Bi2 Lu3 P1 (P-3m1) by TASK -> density of electronic states g(E) within roughly 0.2 eV on either side of the Fermi level 0.125 states/eV per atom
Mn2RuAuSb2 (P-4m2) by HSE -> density of electronic states g(E) within roughly 0.2 eV on either side of the Fermi level 0.376 states/eV per atom, degree of spin polarisation around EF 8.21 %, maximum atom-resolved spin moment 4.234 Bohr magnetons
Al3 Cu3 Ru1 (R3m), uniaxial strain ε = -1% along [11-20] by optPBE-vdW -> density of electronic states g(E) within roughly 0.2 eV on either side of the Fermi level 0.547 states/eV per atom
TiWCSi (R3m) by HSE -> density of electronic states g(E) within roughly 0.2 eV on either side of the Fermi level 0.569 states/eV per atom, Fermi-surface average of vF 4.708 10⁵ m/s
Al1 In2 O6 Ti1 (R3) by r2SCAN-L -> density of electronic states g(E) within roughly 0.2 eV on either side of the Fermi level 0.449 states/eV per atom, degree of spin polarisation around EF 93.88 %, maximum atom-resolved spin moment 0.765 Bohr magnetons
VMnCoCu (Pmmm) by LDA (remark: doubtful) -> density of electronic states g(E) within roughly 0.2 eV on either side of the Fermi level 0.549 states/eV per atom, Fermi-surface average of vF 3.068 10⁵ m/s, degree of spin polarisation around EF -41.74 %, Voigt–Reuss–Hill shear modulus 113.1 GPa, Young's modulus (Voigt–Reuss–Hill average) 293.1 GPa, maximum atom-resolved spin moment 1.677 Bohr magnetons
Nb1 Ti1 Zn4 (F-43m) by HSE12 -> density of electronic states g(E) within roughly 0.2 eV on either side of the Fermi level 0.487 states/eV per atom
Li2 Pd1 Sr1 (Cmcm) by GGA-PBEsol -> density of electronic states g(E) within roughly 0.2 eV on either side of the Fermi level 0.386 states/eV per atom, Voigt–Reuss–Hill shear modulus 13.56 GPa, Young's modulus (Voigt–Reuss–Hill average) 35.05 GPa, Poisson's ratio (Voigt–Reuss–Hill average) 0.292, longitudinal wave speed cL in a polycrystal 3.490 km/s, polycrystalline shear wave velocity 1.891 km/s
Cr2Mn3Al (P4/mmm), +1.5% biaxial strain in the (100) plane by GGA-PBEsol -> density of electronic states g(E) within roughly 0.2 eV on either side of the Fermi level 0.698 states/eV per atom, energy difference ΔE with respect to the unstrained lattice 7.212 meV/atom, average in-plane stress (σxx + σyy)/2 (tensile > 0) 6.985 GPa
bcc Fe (Im-3m), +3% biaxial strain in the (110) plane by r²SCAN -> density of electronic states g(E) within roughly 0.2 eV on either side of the Fermi level 0.676 states/eV per atom, Fermi-surface average of vF 4.950 10⁵ m/s, degree of spin polarisation around EF -66.89 %, maximum atom-resolved spin moment 2.848 Bohr magnetons; vs lab value: unstrained Fe (bcc, Im-3m): ordered moment = 2.22 μB (for Fe, polarised neutron diffraction)
Nb8 Tl1 (I4/mmm) by r²SCAN -> density of electronic states g(E) within roughly 0.2 eV on either side of the Fermi level 0.996 states/eV per atom, Voigt–Reuss–Hill shear modulus 34.71 GPa, Young's modulus (Voigt–Reuss–Hill average) 97.28 GPa, elastic constant C11 193.2 GPa, elastic constant C12 168.9 GPa, elastic constant C13 126.7 GPa
Ni1 Si2 Ti1 Y2 (P-4m2) by vdW-DF-cx -> density of electronic states g(E) within roughly 0.2 eV on either side of the Fermi level 0.960 states/eV per atom, degree of spin polarisation around EF -15.73 %, maximum atom-resolved spin moment 0.294 Bohr magnetons
Cu1 O4 Sn1 Zn2 (Imm2), pressure: 4 GPa by rev-vdW-DF2 -> density of electronic states g(E) within roughly 0.2 eV on either side of the Fermi level 0.315 states/eV per atom
Co1 Nb2 Zn1 (P4/mmm) by GGA-PBEsol -> density of electronic states g(E) within roughly 0.2 eV on either side of the Fermi level 0.797 states/eV per atom, Fermi-surface average of vF 3.066 10⁵ m/s, Voigt–Reuss–Hill shear modulus 66.71 GPa, Young's modulus (Voigt–Reuss–Hill average) 178.2 GPa, elastic constant C11 279.0 GPa, elastic constant C12 120.9 GPa
WZr2Se3Te3 (Cm), at 4 GPa by r2SCAN+SOC -> density of electronic states g(E) within roughly 0.2 eV on either side of the Fermi level 0.444 states/eV per atom
Hf1 Ta1 Zr1 (P3m1) by r²SCAN (remark: doubtful) -> density of electronic states g(E) within roughly 0.2 eV on either side of the Fermi level 1.036 states/eV per atom, Fermi-surface average of vF 3.246 10⁵ m/s